Computed values

PBEsol predicts that a CuInP2S6-type monolayer of CuGaP2Se6 in its polar form (the polar form is taken with its dipole pointing up, in an applied vertical field D/ε0, positive upward, atoms held fixed, steps are vacuum above minus below, without the applied field's own drop) (remark: not checked against measurements) has an electrostatic potential step at -2 V/nm of -770.2 mV, an electrostatic potential step at -1 V/nm of -219.3 mV, an electrostatic potential step at -0.4 V/nm of 111.5 mV, an electrostatic potential step at 0 V/nm of 331.8 mV, an electrostatic potential step at 0.4 V/nm of 552.2 mV and an electrostatic potential step at 1 V/nm of 882.7 mV.